* Sn3SeTe2 (space group I4/mmm), external pressure of 3 GPa: r2SCAN volume 29 Å³ per atom